Hf6Fe5Ni [Immm], (001) surface, 19.8 Å film by GGA-PBEsol -> vacuum work function 4.3 eV
VSe5, Ti on the vanadium site in a sheet, 1 in 6 by GGA-PBEsol (remark: doubtful) -> vacuum work function 4.5 eV
WPt3 [Pmmn], (100) surface, 4.5 Å film by MS-PBEl -> vacuum work function 5.3 eV
Ga5P4Sb [I-4, tetragonal], (100) face, 4.4 Å film by HSE12s+SOC -> vacuum work function 4.4 eV
UGe3 [Pm-3m, cubic], (111) face, 7.2 Å film by r²SCAN -> vacuum work function 4.1 eV
Ni2AgSn4 [R-3m], (0001) surface, 8.8 Å film by HSE -> vacuum work function 4.2 eV
TaPt3Ni [C2/c], (001) surface, 4.4 Å film by HSE12s -> vacuum work function 5.1 eV
PtPdCu2, (110) surface slab, about 8 Å thick by OFR2 -> vacuum work function 5.2 eV
LaCoPdP2 [P4/nmm, tetragonal], (110) face, 8.2 Å film by r²SCAN -> vacuum work function 4.0 eV
BaAuAgGe2 [I-4m2], (100) surface, 4.6 Å film by HSE -> vacuum work function 3.2 eV
SrIr4Ga2Ge4, (001) surface slab, about 9 Å thick (on the ordered crystal's own axes) by GGA-PBEsol -> vacuum work function 4.9 eV
Au2Ag3Cu2 [Cmmm], (100) surface, 10.2 Å film by r²SCAN -> vacuum work function 4.4 eV
SrZn2Al5 [Immm], (010) surface, 14.6 Å film by r²SCAN -> vacuum work function 4.0 eV
Ca5PdAu4, (110) surface slab, about 8 Å thick by optPBE-vdW -> vacuum work function 3.1 eV
UPt [R-3m, rhombohedral], (11-20) face, 5.7 Å film by GGA-PBEsol -> vacuum work function 3.7 eV
NbMo [Fd-3m, cubic], (311) face, 7.7 Å film by HISS -> vacuum work function 3.9 eV
AuAg4 [I4/mmm, tetragonal], (101) face, 8.5 Å film by GGA-PBEsol -> vacuum work function 4.4 eV
In5Sn [R32, rhombohedral], (10-10) face, 9.9 Å film by HSE (remark: doubtful) -> vacuum work function 4.0 eV
Mg2Pt4Pd2B [I4/mmm], (101) surface, 18.6 Å film by GGA-PBEsol -> vacuum work function 5.1 eV
Sc2AgGa [P4/mmm, tetragonal], (110) face, 4.7 Å film by LDA -> vacuum work function 4.0 eV
Ag2CuSn [Pmmn, orthorhombic], (100) face, 9.2 Å film by r²SCAN -> vacuum work function 4.5 eV
CaZn3Ge2 [C2/m, monoclinic], (001) face, 13.5 Å film by GGA-PBEsol -> vacuum work function 3.0 eV
Co2PtNi2, (10-11) surface slab, about 9 Å thick (on the ordered crystal's own axes), with Mn for the outermost Co by GGA-PBEsol -> vacuum work function 4.6 eV
YIrGe [Pnma], (110) surface, 7.2 Å film by TM -> vacuum work function 3.8 eV